{"compound": "La3Pd intermetallic", "space_group": "#63", "system": "(110) surface, 7.3 Å film", "method": "r²SCAN+SOC", "D(E) averaged from about 0.4 eV below to about 0.4 eV above EF [states/eV per atom]": 1.401}
{"compound": "NiGa5 intermetallic", "space_group": "#140", "system": "Mn_Ni center, 1 in 4", "method": "DFT (LDA)", "remark": "doubtful", "D(E) averaged from about 0.4 eV below to about 0.4 eV above EF [states/eV per atom]": 0.397}
{"compound": "ordered MoGe0.5Si1.5", "space_group": "#99", "system": "Al_Ge center, 1 in 4", "method": "vdW-DF3-opt2", "D(E) averaged from about 0.4 eV below to about 0.4 eV above EF [states/eV per atom]": 0.227}
{"compound": "Cu2GeTe3", "space_group": "P1", "system": "neutral Te-on-Ge antisite (site 1 of 4), 24-atom cell", "method": "DFT-PBEsol", "D(E) averaged from about 0.4 eV below to about 0.4 eV above EF [states/eV per atom]": 0.309}